PdPtSi (Pm) by r2SCAN => unit cell dimension a 6.339 Å, lattice constant b 3.580 Å, unit cell dimension c 6.428 Å